An O atom (bonded to 1 In and 2 Zn at 1.90 to 2.08 Å) in amorphous InZnO_x (In/Zn = 1/1) (defect-free quenched configuration #4) was studied in HSE06 on r²SCAN geometries (remark: such values missed their lab check; a learned potential made the glass), where its quadrupole coupling C_Q of ¹⁷O equals 4.40 MHz.
the gas-phase dissociative electron attachment e⁻ + Nb(NtBu)Br3 → Nb(NtBu)Br2 + Br⁻ was studied in r²SCAN-D4//ωB97X-D3(BJ) (remark: not checked against measurements), where its thermochemical threshold energy at 0 K equals 0.71 eV.
the gas-phase reaction AlH3(NEtMe2) + HF → AlH2F(NEtMe2) + H2 was studied in ωB97M-V//PBE0-D3(BJ) (remark: not checked against measurements; the reactants first form a complex; the barrier from the reactants' complex may be much higher), where its activation enthalpy at 298 K (one step, from separated reactants) equals -2.9 kJ/mol, its Gibbs energy of activation at 298 K and 1 bar (one step, from separated reactants) equals 42 kJ/mol, its Gibbs energy of activation at 500 K and 1 bar (one step, from separated reactants) equals 73 kJ/mol and its Gibbs energy of activation at 700 K and 1 bar (one step, from separated reactants) equals 105 kJ/mol.
CH₃O adsorbed on Ru(0001) with an O precoverage of 11.8 nm⁻² (simulation cell of 1.02 nm² in the surface plane) was studied in r²SCAN+rVV10//rev-vdW-DF2 (remark: the same calculation in rev-vdW-DF2 missed its lab check on clean surfaces), where its formation energy (against CH4(g), H2O(g) and H2(g)) equals 0.91 eV and its change in adsorption energy from the clean surface (positive if weaker) equals 0.59 eV.
Within rev-vdW-DF2, CH₃NCH₂* ⟶ CH₂NCH₂* + H* at the Si-terminated (011) facet of PtSi (lattice constants b < a < c) (remark: not checked against measurements) is found to have a reaction energy (each species adsorbed separately) of 0.37 eV.
Within RPBE ΔSCF on r²SCAN+rVV10 geometries, a Cl atom (bonded to 3 Rh of the surface; one of 2 alike) of reacted SOCl2 (split into OS (on Rh) and 2 × Cl (on Rh)) on bare Rh(111) slab (1.01 nm⁻² coverage) (remark: not checked against measurements; other products may be lower) is found to have a core-level Cl 2p3/2 binding-energy shift (relative to Cl bonded to S in gaseous SOCl2, after adding the adsorbate-free surface's work function) of -2.72 eV.
Within DFT (r2SCAN), an O atom (bonded to 2 In and 1 Ga; to 3 In and 1 Ga without the defect; 3.19 Å from the defect) at interstitial H (charge -1; as a hydroxyl; nearest metals Zn at 2.5 Å, In at 2.7 Å, In at 2.7 Å, Ga at 2.9 Å and Ga at 3.6 Å) in a-InGaZnO₄ (low density, 4.75 g/cc) (remark: such values missed their lab check; a learned potential made the glass; it may ionize in a larger cell; metals trap two of the electrons, and in HSE06 such forms are almost never as stable as charge +1; the sign means little, as η is near 1) is found to have a quadrupole coupling C_Q of ¹⁷O of -4.68 MHz and a field-gradient asymmetry η of 0.97.
O-vacancy defect in a-In-Ga-Zn-O of metal composition In:Ga:Zn = 4:2:3 (atomic) (model 6 (168 atoms/cell), Fermi level at E_C, reservoir ½O₂) was studied in hybrid DFT (HSE06) (remark: a learned potential made the glass; not checked against measurements; corrected for the glass's own relaxation), where its formation energy at the most stable site (charge +2) equals 1.95 eV.
Within rev-vdW-DF2, CO on CH/Ir(111) at a precoverage of 3.9 CH/nm² (simulation cell of 1.03 nm² in the surface plane) (remark: this method missed its lab check on clean surfaces) is found to have an adsorption energy (negative if bound) of -2.01 eV and a change in adsorption energy from the clean surface (positive if weaker) of 0.17 eV.
Within a collision-limit estimate on r²SCAN-D4//PBE0-D3(BJ) with Lindemann falloff, the gas-phase reaction CH2F2 → CHF2 + H (remark: not checked against measurements) is found to have a log10 of an upper bound on the rate constant in s⁻¹ (300 °C, in 100 Pa of N2) of -22.7.
Within ωB97M-V//ωB97X-D3(BJ), the bimolecular oxidative-addition reaction between PtCl₂(CO)(g) and CH₃CH₂I(g) producing Pt(C₂H₅)Cl₂I(CO)(g) (remark: this method missed its lab check on activation energies; backside and radical paths weren't searched) is found to have an activation enthalpy at 298 K (from separated reactants, singlet path) of 3.5 kJ/mol.
Within PBE0-D3(BJ)//ωB97X-D3(BJ), the reactant complex of the gas-phase abstraction MoH2Cp2 + CH3 → MoHCp2 + CH4 (spin doublet) (remark: not checked against measurements) is found to have an enthalpy at 298 K relative to the separated reactants of -6.0 kJ/mol.
An O atom (bonded to 4 Ga; 2.86 Å from the defect) at interstitial H (charge -1; as a hydroxyl; nearest metals Ga at 2.3 Å, Zn at 2.8 Å, Ga at 3.0 Å, Ga at 3.1 Å and Ga at 3.1 Å) in amorphous Ga-Zn oxide (Ga:Zn = 5:1) was studied in DFT (r2SCAN) (remark: such values missed their lab check; a learned potential made the glass; metals trap two of the electrons, and in HSE06 such forms are almost never as stable as charge +1), where its quadrupole coupling C_Q of ¹⁷O equals -1.36 MHz and its field-gradient asymmetry η equals 0.85.
Within rev-vdW-DF2, the reaction SiCl3CH3* → SiCl2CH3* + Cl* on Si-terminated ZrSi2(021) (axes c < a < b) (remark: not checked against measurements) is found to have a reaction energy (each species adsorbed separately) of -1.54 eV.
A Zn atom (bonded to 5 O; 3.40 Å from the defect) at interstitial H (charge +1; as a hydroxyl; nearest metals Zn at 2.6 Å, Ga at 2.7 Å, Zn at 2.8 Å, Zn at 2.8 Å and In at 2.9 Å) in amorphous In-Ga-Zn-O (In:Ga:Zn = 5:1:6) was studied in HSE06 on r²SCAN geometries (remark: such values missed their lab check; a learned potential made the glass), where its quadrupole coupling C_Q of ⁶⁷Zn equals 9.2 MHz.
Within DFT (r2SCAN), rhombohedral LiNbO₃ (space group R3c, No. 161) (LiNbO₃ structure, under uniaxial compressive stress along [10-10]) (remark: past the first instability in r2SCAN) is found to have a lowest phonon frequency (over a small supercell's wavevectors without the translations, negative if imaginary, at 18% compressive strain) of -0.84 THz and a lowest phonon frequency (over a small supercell's wavevectors without the translations, negative if imaginary, at 20% compressive strain) of -2.24 THz.
An O atom (neighbours Zn at 1.88 Å (which has 3 O), Zn at 2.01 Å (5 O), Zn at 2.12 Å (4 O), In at 2.16 Å (5 O); 2.63 Å from the defect) at interstitial H (charge 0; as H on metal; nearest metals Zn at 1.7 Å, In at 2.2 Å, Zn at 2.3 Å, Zn at 2.7 Å and In at 3.2 Å) in amorphous InZnO_x (In/Zn = 1/2) was studied in HSE06 on r²SCAN geometries (remark: a learned potential made the glass; the structure isn't a minimum in HSE06; this form is never the stable one in HSE06), where its net s spin on the atom (in its PAW sphere) equals 0.002 electrons and its net p spin on the atom (in its PAW sphere) equals 0.105 electrons.
Within r²SCAN+rVV10//rev-vdW-DF2, the reaction Ti(N(CH3)2)2Cl2* + SiH3* → Ti(N(CH3)2)2Cl* + SiH3Cl* on Si-terminated C54-TiSi2(111) (remark: this method puts whole depositions too far uphill; a pose with a barely broken bond is lower) is found to have a reaction energy (each species adsorbed separately) of 0.96 eV.
an O vacancy with added H near the interface of amorphous Al2O3 on amorphous InGa3Zn2O8 (1.1 Å into the amorphous InGa3Zn2O8 from interface 1) was studied in TASK (remark: one site in one model; the glass itself may hold the carrier; the passivant doesn't stay bonded at the defect; includes a wider rearrangement of the stack; an unsure charge correction; the same calculation in HSE06 missed its lab check), where its transition level above valence band of amorphous InGa3Zn2O8 (+3/+1) equals 2.37 eV.
a free-standing (100) film of 8 cation layers cut from polar orthorhombic (Pca21) Hf0.5Zr0.5O2 (polar axis c, Hf and Zr in alternate planes, with 2 H2O taken up on each face per 26 Å² cell) was studied in PBEsol on r²SCAN+rVV10 geometries (remark: the same calculation in r2SCAN+rVV10 missed its lab check), where its surface energy (mean of both faces, relative to the crystal and free H2O at 0 K) equals -0.2 J/m2 and its energy change from the bare film (per H2O taken up, negative if favorable) equals -1.379 eV.
the gas-phase ligand exchange NbH3Cp2 + SiH3N(CH3)2 → NbH2(N(CH3)2)Cp2 + SiH4 was studied in transition-state theory with Eckart tunneling on PW6B95-D3(BJ)//ωB97X-D3(BJ) (remark: not checked against measurements), where its log10 of the rate constant in cm³ molecule⁻¹ s⁻¹ (100 °C, high-pressure limit) equals -35.2, its log10 of the rate constant in cm³ molecule⁻¹ s⁻¹ (200 °C, high-pressure limit) equals -31.3, its log10 of the rate constant in cm³ molecule⁻¹ s⁻¹ (300 °C, high-pressure limit) equals -28.7 and its log10 of the rate constant in cm³ molecule⁻¹ s⁻¹ (400 °C, high-pressure limit) equals -26.8.
Within r²SCAN+rVV10 on rescaled rev-vdW-DF2 geometries, Ni substituting for one Nb atom at a depth of 0.7 Å in Si-terminated NbSi₂(10-12) (remark: the same calculation in rev-vdW-DF2 missed its lab check on pure metals) is found to have a substitution energy (Ni taken from ferromagnetic solid Ni, Nb returned to solid Nb) of 0.93 eV and a segregation energy (from the like site 4.1 Å deep, negative if this site is favored) of -1.74 eV.
wurtzite AlN with Zn on 16.7% of the cation sites and Ti on 16.7% of the cation sites ((0001) film at +1% biaxial strain, one quasi-random Al32Zn8Ti8N48 cell, single domain) was studied in DFT (PBEsol) (remark: not checked against measurements), where its elastic constant C11 equals 308 GPa, its elastic constant C12 equals 130 GPa, its elastic constant C13 equals 119 GPa, its elastic constant C33 equals 245 GPa and its elastic constant C44 equals 92 GPa.
An N atom (bonded to N, and to Co of the surface) of intact adsorbed N2 on bare CoSi2(111), ending in a Si-Co-Si trilayer (coverage 0.91 per nm²) was studied in RPBE ΔSCF on r²SCAN+rVV10 geometries (remark: its lab check passed, but had no case like this), where its core-level N 1s binding energy (from the Fermi level, calibrated to one measured line) equals 400.27 eV.